Calculated properties

Within HISS, the (1 1 0) face of Ru2WZn in #123 (6.5 Å thick layer) (remark: doubtful: it includes the strain energy of another functional's geometry) is found to have a surface energy per unit area of 2.96 J/m^2.